the reaction Ru(tmm)(CO)* → Ru(tmm)* + CO* on Ru(10-11) (tmm: trimethylenemethane) was studied in harmonic transition-state theory on RPBE//rev-vdW-DF2, where its log10 of the forward rate constant in s⁻¹ (200 °C) equals 11.8, its log10 of the forward rate constant in s⁻¹ (300 °C) equals 12.0, its log10 of the forward rate constant in s⁻¹ (400 °C) equals 12.2 and its log10 of the backward rate constant in s⁻¹ (300 °C, per site at unit coverages) equals 11.0. splitting of Mo(CO)(NO)* into co-products Mo(CO)* and NO* on the (111) face of molybdenum was studied in harmonic transition-state theory on RPBE//rev-vdW-DF2 (remark: only an estimate, as no saddle converged), where its log10 of the forward rate constant in s⁻¹ (200 °C) equals 7.1, its log10 of the forward rate constant in s⁻¹ (300 °C) equals 8.1, its log10 of the forward rate constant in s⁻¹ (400 °C) equals 8.9 and its log10 of the backward rate constant in s⁻¹ (300 °C, per site at unit coverages) equals 10.8. the reaction CHCHC* + O* → CCHC* + OH* on Rh(111) was studied in harmonic transition-state theory on optB88-vdW//rev-vdW-DF2 (remark: the same calculation in rev-vdW-DF2 missed its lab check on barriers), where its log10 of the forward rate constant in s⁻¹ (200 °C, per site at unit coverages) equals -2.2, its log10 of the forward rate constant in s⁻¹ (300 °C, per site at unit coverages) equals 0.5, its log10 of the forward rate constant in s⁻¹ (400 °C, per site at unit coverages) equals 2.5 and its log10 of the backward rate constant in s⁻¹ (300 °C, per site at unit coverages) equals 5.0. Within harmonic transition-state theory on rev-vdW-DF2, the surface reaction IrF_ad → Ir_ad + F_ad on Si/Ir(111) (Si precoverage 16.5 atoms nm⁻²) (surface cell area 1.03 nm²) (remark: this method missed its lab check on clean surfaces' barriers; the surface itself rearranges; the layer rearranges into a lower form than its reference; the layer has a lower arrangement that the search missed; the barrier may be far too high, as the path may not begin at the reactant's lowest pose; counts from the reactant's rearranged layer; the top may be too high, as its layer is in a higher form than the reactant's; the layer is metastable) is found to have a log10 of the forward rate constant in s⁻¹ (200 °C) of 7.9, a log10 of the forward rate constant in s⁻¹ (300 °C) of 8.7 and a log10 of the forward rate constant in s⁻¹ (400 °C) of 9.3. Within harmonic transition-state theory on optB88-vdW//rev-vdW-DF2, H loss from SiH2F2* to give SiHF2* and H* on the Si-terminated (10-11) facet of hexagonal-phase MoSi2 (remark: the same calculation in rev-vdW-DF2 missed its lab check on barriers; the saddle is mainly another motion than the bond's breaking) is found to have a log10 of the forward rate constant in s⁻¹ (200 °C) of 8.3, a log10 of the forward rate constant in s⁻¹ (300 °C) of 8.9, a log10 of the forward rate constant in s⁻¹ (400 °C) of 9.3 and a log10 of the reaction probability per collision from the gas (300 °C) of -3.7. Within harmonic transition-state theory on RPBE//rev-vdW-DF2, the loss of one H atom from adsorbed CH3NH to the Al/Ir-terminated IrAl(110) surface, leaving CH2NH* and H* is found to have a log10 of the forward rate constant in s⁻¹ (200 °C) of 5.4, a log10 of the forward rate constant in s⁻¹ (300 °C) of 6.6, a log10 of the forward rate constant in s⁻¹ (400 °C) of 7.5 and a log10 of the backward rate constant in s⁻¹ (300 °C, per site at unit coverages) of 4.9.